First-principles data

CrNb$_{3}$ [Fm$\bar{3}$m], neutral vacant Nb site (next to 4 Cr and 4 Nb), niobium-rich, 32 atoms/cell; LDA (remark: doubtful: it includes the strain energy of another functional's geometry); formation enthalpy 3.8 eV
CuFe$_{2}$Zr$_{3}$, (110) film, about 9 Å thick, with gold in place of the outermost copper; PBEsol; work function φ 4.1 eV
NTa$_{3}$Zn$_{2}$ [P4$_{1}$32], Hf-for-Ta substitution, 1 out of 12; OFR2 (remark: doubtful: it includes the strain energy of another functional's geometry); substitutional energy -0.3 eV
PtCu5 [P4/mmm]; HSE06; theoretical energy band gap 0.0 eV
Hf$_{5}$N$_{4}$ [I4/m]; PET-OMAD-S (machine-learned potential); average volume per atom 13 Å³/atom
CuNi$_{5}$Te$_{8}$ [I$\bar{4}$m2], Mg-for-Ni substitution (4-fold site), 1 out of 10; PBEsol+DMFT; largest persistent d-electron local moment in the paramagnet 0.132 μ_B; largest equal-time local magnetic moment of any d shell 1.023 μ_B
Ag4Cu [Pmmm], (110) surface, 6.8 Å film; PBEsol; theoretical energy band gap 0.0 eV
IrGaS [Pmn21]; DD-PBE0; theoretical widest gap in the density of states around E$_{F}$ 0.976 eV; theoretical highest occupied to lowest unoccupied eigenvalue gap 0.976 eV
NiO$_{2}$Rb$_{3}$ [P4$_{1}$2$_{1}$2]; r2SCAN; highest spin moment of any atom 0.846 μ_B
chalcopyrite AlCuS$_{2}$, Ge-for-Al substitution, 1 out of 8; SCAN (remark: doubtful: it includes the strain energy of another functional's geometry); substitutional energy 3.3 eV
AgCu$_{5}$Pt$_{4}$ [P4/mmm], (101)-oriented surface, thickness t = 8.1 Å; HISS; work function φ 4.7 eV
La2Os4GaCu3C2 [I4mm]; PBEsol (remark: doubtful: the cell and its end members may not have kept one structure); energy relative to the composition-weighted average of LaOs$_{2}$Ga$_{2}$C and LaOs$_{2}$Cu$_{2}$C in their P4/mmm forms -32.40 meV/atom
Cd$_{4}$Mg$_{2}$SeTe$_{5}$ [P3m1]; TPSSh; theoretical widest gap in the density of states around E$_{F}$ 1.428 eV; theoretical highest occupied to lowest unoccupied eigenvalue gap 1.428 eV
stannite-type Cu$_{2}$GeSe$_{4}$Zn, Al-for-Zn substitution, 1 out of 4; PBEsol; theoretical highest occupied to lowest unoccupied eigenvalue gap 0.000 eV
FOSm [Pnma], (001)-oriented surface, thickness t = 10.2 Å; PBEsol; highest spin moment of any atom 4.944 μ_B
Zr15C10N2O3 [Cm], close pair; MS-PBEl; density of states within about 0.4 eV of the Fermi energy 0.284 states/eV per atom